Calculated properties

Calculations on CaMgF$_4$(110) [C2/c, monoclinic] (9.6 Å thin film) with HSE06 yield a mean distance to the nearest neighbour of 1.995 Å, a distance between the film's outermost nuclei of 8.849 Å and a shortest distance between two atoms of 1.922 Å. With rev-vdW-DF2, we obtain for a neutral vacancy on the Te sublattice (site 4 of 4) in NbWTe4 [P-3m1] (48-atom supercell, referenced to the pure elements) (remark: doubtful: it includes the strain energy of another functional's geometry) a formation energy of 2.0 eV. With HISS, we obtain for an ultrathin sheet of Mo$_4$S$_5$Se$_2$Te (remark: doubtful) an electron affinity of 3.8 eV. Calculations on Mn$_2$Ga$_5$(100) [P4/mbm, tetragonal] (4.3 Å thin film) with PBEsol yield a density of states within about 0.2 eV of the Fermi level of 0.625 states/eV per atom and a largest spin moment on one atom of 2.104 μB. With r2SCAN+rVV10, we obtain for BaCoSi$_2$(100) [Pmmn, orthorhombic] (3.9 Å thin film) a work function of 2.4 eV. With HSE06, we obtain for CdBiS$_2$Cl [C2/m, monoclinic] a calculated widest gap near the Fermi level of 2.615 eV and a calculated gap between filled and empty levels of 2.615 eV. With r2SCAN, we obtain for a neutral vacant Fe site (Va$_{Fe}$) (6-fold site) in Ce$_4$Fe$_3$B$_6$ [R$\bar{3}$m, rhombohedral] (52-atom supercell) (remark: doubtful) a density of states within about 0.4 eV of the Fermi level of 0.949 states/eV per atom, a spin polarisation near the Fermi level of -17.62 %, a net spin moment of the cell of 6.472 μB and a largest spin moment on one atom of 3.072 μB. Calculations on SrMg$_2$InSn(100) [I4mm, tetragonal] (9.3 Å thin film) with HISS (remark: doubtful: it includes the strain energy of another functional's geometry) yield a surface energy of 0.8 J/m². With PBEsol, we obtain for Sc$_5$Sb$_4$Se(001) [Immm, orthorhombic] (10.1 Å thin film) a work function of 4.0 eV. With LDA, we obtain for MnAu6Cd2 [C2/m] (remark: not the ground state) a magnetic moment of 0.5 μB per atom. Calculations on Ca$_2$Ir$_2$Ni(100) [Immm, orthorhombic] (8.7 Å thin film) with LDA yield a surface energy of 2.0 J/m². Calculations on a neutral N self-interstitial (N$_{i}$) in Sc$_2$ZrGaN [P4/mmm, tetragonal] (40-atom supercell) with r2SCAN yield a density of states within about 0.4 eV of the Fermi level of 0.471 states/eV per atom. With PBEsol, we obtain for TaIrNi$_4$ [F$\bar{4}$3m, cubic] a volume of 12 Å³ per atom. Calculations on a Cs dopant on a Rb site (Cs$_{Rb}$) in Rb$_2$TeO$_2$F$_4$ [I4/m, tetragonal] (1/8 substitution) with AM05 (remark: doubtful: it includes the strain energy of another functional's geometry) yield a substitution energy of 0.0 eV. With BEEF-vdW, we obtain for HfTi$_2$N$_2$(010) [Immm, orthorhombic] (8.2 Å thin film) a work function of 3.3 eV. With SevenNet-0 (machine-learned potential), we obtain for Tl2SeSO4F2 [Pm] a highest zone-centre vibration of the computed cell of 1037 cm⁻¹ and an energy of mixing from TlSeO2F and TlSO2F in the P21/m structure of 4.102 meV/atom. With r2SCAN, we obtain for Hf$_5$CoZn$_4$(110) [P4/mmm, tetragonal] (9.1 Å thin film) a density of states within about 0.2 eV of the Fermi level of 0.795 states/eV per atom. With PBEsol+DMFT, we obtain for layered perovskite Sr$_2$RuO$_4$(001) (19.0 Å thin film) a largest lasting moment of a d shell in the paramagnet of 0.929 μB, a largest instantaneous moment of a d shell of 1.770 μB and a mass enhancement of the quasiparticles of 1.977. With r2SCAN, we obtain for the (110) surface of Ta2Mo [I4/mmm] (6.8 Å film) a density of states within about 0.2 eV of the Fermi level of 0.993 states/eV per atom. With PET-OMAD-S (machine-learned potential), we obtain for CsHgBrI$_2$(010) [P2$_1$/m, monoclinic] (13.4 Å thin film) a surface energy of 0.0 J/m². Calculations on a Li dopant on an Al site (Li$_{Al}$) in wurtzite AlN (1/36 substitution) with r2SCAN yield a substitution energy of 6.2 eV. Calculations on NiO$_2$F(110) [C222$_1$, orthorhombic] (11.9 Å thin film) with HSE06 (remark: doubtful) yield an electron affinity of 5.7 eV. Calculations on the (110) surface of InGaAsSb [P4mm] (16.1 Å film) with r2SCAN yield a density of states within about 0.2 eV of the Fermi level of 0.273 states/eV per atom. With r2SCAN+rVV10, we obtain for the (100) surface of KAgF3 [Pnma] (9.2 Å film) a surface energy of 0.4 J/m².